1. MoV (1 3 0) surface (Cmmm): r2SCAN work function φ 4.05 eV